DFT results

Formula	Symmetry	Method	Remark	Result
In14Ni12RbCs	P-3m1	r²SCAN+rVV10	-	formation energy -0.2 eV/atom
Zr4Li4O3	R-3m	r2SCAN meta-GGA	-	bulk modulus 107 GPa
Ti6Ga5O16	R-3m	r2SCAN meta-GGA	the magnetic order is undecided	magnetic moment 0.0 μB/atom
AgCr2F7	Imma	HSE06 hybrid DFT	-	theoretical least direct gap 3.58 eV
Ga6La2Ca	P6/mmm	r2SCAN meta-GGA	-	density 5.75 g/cm³; energy above competing phases 11 meV/atom; cohesive energy 3.73 eV/atom; states at Fermi level 0.46 per eV per atom
CrY2B6	Pbam	r2SCAN meta-GGA	the magnetic order is undecided	largest atomic moment 1.95 μB; magnetisation 0.00 T; size of the spin polarisation at Fermi level 0.00 %; lead of parallel spins over the best other order -3 meV per magnetic atom
CuY6Cs5Se12	P321	r²SCAN+rVV10	-	magnetic moment 0.0 μB/atom
SnRu3Sc3YCs	I-4m2	r2SCAN meta-GGA	-	magnetic moment 0.0 μB/atom